We ran r2SCAN meta-GGA on an ordered alloy with Ca substituting for 1 of 16 Mo atoms in Mo in Im-3m (charge-neutral Mo15Ca cell with Pm-3m symmetry) (remark: good to about 1 Å³) and found that its ΔV per Ca atom vs. the undoped host is 5.5 Å3.